Calculated properties

[DFT-PBEsol] TiTa2NbC4 (110) (P4/mmm, No. 123), d_slab = 8.8 Å: surface energy γ = 1.7 J/m^2
[DFT-r2SCAN] Zr5VRu4 (P4/mmm) (remark: not the ground state; doubtful): V/N = 17 Å^3/atom